Simulation summary

When tetragonal La4AlInO [I4mm] is calculated with vdW-DF-cx (remark: doubtful: it includes the strain energy of another functional's geometry), the energy relative to the composition-weighted average of La4Al2O and La4In2O in their I4/mmm forms is 4.643 meV/atom.